DFT results

hexagonal wurtzite Al0.67Sc0.33N(0001) slab between the Ti-terminated (111) surfaces of two TiN electrodes shorted together, 8 cation planes thick, ordered alloy with zigzag chains of the rarer cation, rock-salt TiN strained to fit the film, abrupt single-domain model, polarized from bottom to top, with one added H atom in the top electrode, one per 55 Å², neutral cell, planes counted from the interface that the polarization points away from / r2SCAN+rVV10 (remark: not checked against measurements; the electrode is strained by up to 5.6%) / defect-induced band shift relative to the Fermi level in cation plane 7 -0.04 eV / defect-induced band shift relative to the Fermi level in cation plane 8 -0.03 eV